cubic Cr4 Ge1 Te8 (#216), (100) slab, terminated by 2 Te, with Cr2Te2 beneath by r2SCAN+rVV10 → magnetic moment within the atomic spheres of the uppermost Cr atoms 3.15 μ_B
ZnMnSi2O6 (C2/c), (010) surface, ending in Zn (out of ZnO2) over 2 O (out of ZnO2) and Mn by r2SCAN+U → scalar surface stress ½ Tr f (positive if tensile) 1.4 N/m
tetragonal B1 Ca1 N1 Rh1 (#129), (001) slab, CaN-terminated, with B beneath by DFT (r2SCAN) → outward displacement of the outermost Ca atoms relative to the slab centre -0.04 angstrom, outward displacement of the outermost N atoms relative to the slab centre 0.01 angstrom
Ba3Ta2VO9 (P-3m1), (01-12) surface, ending in half a plane of O over BaTaO by r2SCAN+U → calculated energy gap at the surface 1.29 eV
cubic Cu4 Sc1 Sn1 (#216), neutral vacancy on the Sn sublattice, Sn-rich by DFT (r2SCAN) (remark: ends as Cu on Sn's site beside a vacancy of Cu) → defect formation energy -0.42 eV
Y2MoTe3O12 (Pnma), neutral O vacancy, site 8d at 0.16 0.51 0.04, O-rich by r2SCAN+rVV10 → defect formation energy 3.14 eV
Ba2Pt3O8 (C2/m), (110) surface, ending in O over O and Ba by DFT (r2SCAN) → outward displacement of the outermost O atoms relative to the slab centre -0.36 angstrom
calcite-type magnesium carbonate, N incorporated on the O sublattice, in the growth that favours it most by r2SCAN with HSE06 band edges (remark: further charges may be stable) → defect formation energy of the 0 charge state for EF at the valence band edge 2.88 eV, defect formation energy of the -1 charge state for EF at the valence band edge 6.46 eV
hexagonal As1 Ca1 (#189), (11-20) slab, Ca-terminated, with 2 Ca and 6 As beneath by r2SCAN+rVV10 → electron work function 1.93 eV
LaRuPt (#227), random mixed crystal by DFT (r2SCAN) → V/N 19.4 Å³ per atom
tetragonal Al2 Pd1 Ru1 (#123), (100) slab, terminated by a half-occupied layer of Al, with RuPd beneath by DFT (r2SCAN) → outward displacement of the outermost Al atoms relative to the slab centre -0.28 angstrom
monoclinic ordered Hf0.5Zr0.5O2 (#7), Al incorporated on the Zr sublattice adjacent to Ta incorporated on the Hf sublattice, an ordered alloy by DFT (r2SCAN) (remark: some electrons of Al_Zr–Ta_Hf(-3) may be the host's own) → (3−/2−) charge transition level above the VBM 4.40 eV
monoclinic ordered MgTe0.5Se0.5 (#8), Al incorporated on the Mg sublattice, site 2a at 0.23 0 0.74, in the growth that favours it most by r2SCAN+rVV10 with HSE06 band edges → defect formation energy of the +1 charge state for EF at the valence band edge -1.55 eV, defect formation energy of the -1 charge state for EF at the valence band edge 4.00 eV
tetragonal Al3 As2 Cu1 Se2 (#115), C incorporated on the As sublattice, in the growth that favours it most by r2SCAN with HSE06 band edges → formation energy ΔEf with the Fermi level at the center of the bandgap 1.17 eV
hexagonal Cu1 La3 S7 Si1 (#173), Mg incorporated on the La sublattice by hybrid DFT (HSE06) (remark: further charges may be stable) → (−/+) charge transition level above the VBM 0.50 eV, (−/+) charge transition level below the CBM 2.17 eV
tetragonal Ga3 Nb1 Zr4 (#140), (101) slab, Zr-terminated, with Ga beneath by DFT (r2SCAN) → electron work function 3.63 eV